Calculated properties

compound, space group, system, method, remark, result
MgNi2In, P63/mmc, "(10-10) surface, 7.4 Å film", HSEsol, doubtful, average DOS within approximately ±0.2 eV of the Fermi level 0.487 states/eV per atom
Ag2ZnSiTe4, Fmm2, -, DFT-PBEsol, -, unit-cell edge length a 8.580 Å; b-axis lattice constant 8.587 Å; unit-cell edge length c 12.64 Å; ρ 5.847 g/cm3; average nearest-neighbor distance 2.609 Å; average distance d_avg from Ag to the 4 nearest atoms 2.717 Å
(110)-oriented MgInSnBi surface, P4mm, d_slab = 7.3 Å, DFT-HSE06, -, average DOS within approximately ±0.2 eV of the Fermi level 0.447 states/eV per atom
MgVGaO4, Imma, "Ni incorporated on the vanadium sublattice (Ni(V)), site fraction 1/4", DFT-r2SCAN, -, spin polarization near the Fermi level 100 %; net spin magnetization integrated over the cell 7 μ_B; max. atomic spin moment ms 1.653 μ_B